## YLuCuO2 (space group I4mm)
r2SCAN results
ρ_calc: 7.032 g cm⁻³
mean nearest-neighbor separation: 2.399 Å
unit-cell parameter a: 3.823 Å
c: 11.62 Å
mean bond length between the Cu site and its 22 nearest neighbours: 3.507 Å

## V2Al3Zn3 (space group C222)
PBEsol results
ρ_calc: 5.599 g cm⁻³
mean nearest-neighbor separation: 2.586 Å
unit-cell parameter a: 5.184 Å
lattice parameter b: 8.359 Å
c: 5.188 Å
average bond length from Al to its 12 closest atoms: 2.719 Å